DFT results

Within DD-r2SCAN, a nearest-neighbor O_C–Oᵢ pair in 4H-silicon carbide (global-minimum configuration found for each charge state) (remark: not checked against measurements) is found to have a lowest principal value of the elastic dipole (positive if it expands the crystal) (charge +2, Fermi level at the valence band top) of -10.5 eV, a middle principal value of the elastic dipole (positive if it expands the crystal) (charge +2, Fermi level at the valence band top) of 7.1 eV and a highest principal value of the elastic dipole (positive if it expands the crystal) (charge +2, Fermi level at the valence band top) of 41.0 eV.